Computed values

HSE06 hybrid DFT gives an In atom (bonded to 4 O at 2.06 to 2.31 Å and 1 N at 2.13 Å; bonded to the added N; 2.4 Å into the amorphous In2O3 from the interface) at an O vacancy with added NH (charge +2; 1.3 Å into the amorphous In2O3 from the interface) in a stack of bilayer of a-HfO$_{2}$ on top of a-In$_{2}$O$_{3}$ (remark: one small model of the interface; includes a wider rearrangement of the stack) a ground-state intrinsic atomic orbital charge q$_{IAO}$ of In of 1.21 e.

HSE06 hybrid DFT predicts that an In atom (bonded to 4 As at 2.61 to 2.62 Å; 8.4 Å into the In0.5Ga0.5As from the interface) in a stack of Al$_{2}$O$_{3}$/In$_{0.5}$Ga$_{0.5}$As(001) stack (As-terminated substrate) (remark: one small model of the interface; the alloy is an ordered stand-in) has a ground-state intrinsic atomic orbital charge q$_{IAO}$ of In of 0.24 e.

HSE06 hybrid DFT predicts that an In atom (bonded to 4 O at 2.06 to 2.49 Å and 1 N at 2.17 Å; bonded to the added N; 6.0 Å into the amorphous InGa3Zn2O8 from the interface) at an O vacancy with added N (charge 0; spin moment 1 μB; 6.4 Å into the amorphous InGa3Zn2O8 from the interface) in a stack of bilayer of a-HfO$_{2}$ on top of a-InGa$_{3}$Zn$_{2}$O$_{8}$ (remark: one small model of the interface) has a ground-state intrinsic atomic orbital charge q$_{IAO}$ of In of 1.19 e.

HSE06 hybrid DFT gives an In atom (bonded to 1 H at 1.80 Å, 2 O at 2.23 to 2.39 Å and 2 As at 2.59 to 2.63 Å; 1.0 Å into the InAs from the interface) in a stack of Al$_{2}$O$_{3}$/InAs(001) stack (In-terminated substrate) (remark: one small model of the interface) a ground-state intrinsic atomic orbital charge q$_{IAO}$ of In of 0.64 e.

HSE06 hybrid DFT gives an In atom (bonded to 5 O at 2.02 to 2.34 Å; 3.7 Å from the defect's centre; 1.3 Å into the amorphous InGaZnO4 from the interface) at N on O's site with added H (charge +4; spin moment 2 μB; 2.6 Å into the amorphous InGaZnO4 from the interface) in a stack of a-SiO$_{2}$ on a-InGaZnO$_{4}$ (model 2) (remark: one small model of the interface; includes a wider rearrangement of the stack) a ground-state intrinsic atomic orbital charge q$_{IAO}$ of In of 1.28 e.

HSE06 hybrid DFT gives an In atom (bonded to 4 O at 2.04 to 2.12 Å; 6.2 Å into the amorphous In3GaZn2O8 from the interface) in a stack of amorphous HfO2 on amorphous In3GaZn2O8 (remark: one small model of the interface) a ground-state intrinsic atomic orbital charge q$_{IAO}$ of In of 1.22 e.

HSE06 hybrid DFT predicts that an In atom (bonded to 5 O at 2.14 to 2.22 Å; 0.6 Å into the amorphous Al2O3 from the interface) in a stack of bilayer of a-Al$_{2}$O$_{3}$ on top of a-InGaZnO$_{4}$ (remark: one small model of the interface) has a ground-state intrinsic atomic orbital charge q$_{IAO}$ of In of 1.31 e.

HSE06 hybrid DFT gives an In atom (bonded to 6 O at 2.11 to 2.31 Å; 1.1 Å into the amorphous In3GaZn2O8 from the interface) in a stack of bilayer of a-Al$_{2}$O$_{3}$ on top of a-In$_{3}$GaZn$_{2}$O$_{8}$ (remark: one small model of the interface) a ground-state intrinsic atomic orbital charge q$_{IAO}$ of In of 1.23 e.

HSE06 hybrid DFT gives an In atom (bonded to 5 O at 2.04 to 2.50 Å; 4.6 Å into the amorphous InGaZn4O7 from the interface) in a stack of bilayer of a-Al$_{2}$O$_{3}$ on top of a-InGaZn$_{4}$O$_{7}$ (remark: one small model of the interface) a ground-state intrinsic atomic orbital charge q$_{IAO}$ of In of 1.14 e.

HSE06 hybrid DFT gives an In atom (bonded to 4 As at 2.62 Å; 8.1 Å into the In0.5Ga0.5As from the interface) in a stack of pseudomorphic In$_{0.5}$Ga$_{0.5}$As layer on an InP(001) substrate (remark: one small model of the interface; the alloy is an ordered stand-in) a ground-state intrinsic atomic orbital charge q$_{IAO}$ of In of 0.24 e.

HSE06 hybrid DFT gives an In atom (bonded to 3 O at 2.05 to 2.37 Å and 2 P at 2.61 to 2.82 Å; 0.2 Å into the InP from the interface) in a stack of Al2O3 on In-terminated InP(001) (remark: one small model of the interface) a ground-state intrinsic atomic orbital charge q$_{IAO}$ of In of 1.00 e.